When transition state 3 in the aqueous-phase Al–Sb scission of the AlSb model cluster Al(OH)₂(H₂O)-SbH₂ by H₃PO₄ (3 further explicit waters, etchant at 1 mol/L, a path on which the metal first binds the new group; at this point: H transfer) is calculated with ωB97M-V/SMD//B3LYP-D4, the intrinsic atomic orbital charge on the central Al is 1.59 e and the intrinsic atomic orbital charge on the leaving Sb is -0.18 e.